Computed values

Within hybrid DFT (HSE06), near-interface O vacancy in Si4O5N2/Si(001) (a-Si4O5N2 side, 3.4 Å from interface 2, site with 2 Si nearest neighbors) (remark: one site in one model; this method missed its lab check) is found to have an effective correlation energy U (negative for negative-U behavior), charge state +1 of -1.30 eV.